Simulation summary

Within HSE06, with r2SCAN's spin-orbit correction, tetragonal AlBiCl4Se (I-4) is found to have a calculated absorber energy bandgap (E_g) in the photodiode of 2.20 eV.
Within HSE06, with r2SCAN's spin-orbit correction, orthorhombic Ba7N6Ti (Pbcn) is found to have a calculated absorber energy bandgap (E_g) in the photodiode of 2.07 eV.